With r2SCAN, we obtain for LaGa₂Al₂ in I4/mmm (species: Cu) an energy released on reaction with solid Cu of 0.66 eV per Cu atom and a relative mass increase Δm/m_0 for the first Cu uptake step of 6.4 %.
With r2SCAN, we obtain for Y₈CN₃ in R3̄m (remark: the crystal is unstable) an energy released on reaction with solid Cu of 0.69 eV per Cu atom.
With r2SCAN, we obtain for Zr3TaC4 in Pm-3m an energy released on reaction with solid Cu of 0.00 eV per Cu atom and a relative mass increase Δm/m_0 for the first Cu uptake step of 0.0 %.
Calculations on YZrN2 in R-3m with r2SCAN yield an energy released on reaction with solid Cu of 0.00 eV per Cu atom and a relative mass increase Δm/m_0 for the first Cu uptake step of 0.0 %.
Calculations on Ti₃TaC₄ in Pm3̄m with r2SCAN yield an energy released on reaction with solid Cu of 0.00 eV per Cu atom and a relative mass increase Δm/m_0 for the first Cu uptake step of 0.0 %.
Calculations on CaWN₃ in C2/m with r2SCAN yield an energy released on reaction with solid Cu of 0.00 eV per Cu atom and a relative mass increase Δm/m_0 for the first Cu uptake step of 0.0 %.
With r2SCAN, we obtain for MgTaN₂ in P6₃/mmc an energy released on reaction with solid Cu of 0.00 eV per Cu atom and a relative mass increase Δm/m_0 for the first Cu uptake step of 0.0 %.